With HSE06 (partly with r2SCAN force constants) + T-matrix and Boltzmann transport, we obtain for a vanadium atom occupying a C lattice site in 3C-SiC (charge +1, 2 unpaired electrons, V relaxed off the site, like an interstitial beside a vacancy, no free-carrier scattering, 1e20 defects/cm³, 300 K, relaxation-time approximation) (remark: the same calculation in r2SCAN missed its lab check on dopants that give free carriers; the defect's scattering is probably a little low; leaves out scattering by the defect's spin or reorientation; may not be converged in the phonon mesh) a 50% accumulation frequency of the lattice thermal conductivity of 1.9 THz and a Λ$_{ph}$ at 50% cumulative κ$_{ph}$ of 3100 nm.